Calculated properties

When interstitial oxygen in amorphous InGaZnO4 (charge 0, as a peroxide ion, with O bonded to Ga at 1.94 Å, In at 2.21 Å, and O bonded to In at 2.10 Å, Zn at 2.17 Å) is calculated with r2SCAN meta-GGA (remark: a learned potential made the glass), the O-O bond length is 1.474 Å, the highest harmonic wavenumber of the defect's atoms, with the host held is 900 cm-1 and the mean Bader charge of that O is -0.70 e.